Within DFT-PBE, Y2RuH2 (I4/mmm) is found to have a net spin moment of 0.00 Bohr magnetons per atom.
Within DFT-r2SCAN, In2GeF6 (#164) is found to have a crystal density of 4.84 g/cm³, a ΔE vs. competing phases of 163 meV/atom and a cohesive energy per atom of 3.88 eV per atom.
Within G0W0 with spin-orbit coupling, Sr8H8I5Br3 (#99) is found to have a computed band gap of 5.40 eV.
Within r2SCAN+rVV10, Cd2SnSe4 (#111) is found to have a net spin moment of 0.00 Bohr magnetons per atom.
YMgCd2 (#225) was studied in phonons alone in PBEsol, at 300 K, where its electron λ_mfp(300 K) equals 13.3 nm.
Within DFT-HSE06, Cu2Te (Fm-3m) is found to have a net spin moment of 0.00 Bohr magnetons per atom.
Nb3Ru5B2 (#127) was studied in DFT-r2SCAN, where its TDDFT reflectance at 58.4 nm equals 31.1 %, its TDDFT reflectance at 30.4 nm equals 3.71 %, its absorption length at 58.4 nm (TDDFT) equals 5.3 nm and its absorption length at 30.4 nm (TDDFT) equals 8.3 nm.
Na3Sn2Cl7 (P1) was studied in r2SCAN+rVV10, where its frequency of the lowest Γ-point optical mode equals 49 1/cm, its highest optical phonon frequency for q → 0 including the nonanalytic term equals 266 1/cm and its mean infrared-active phonon frequency equals 95 1/cm.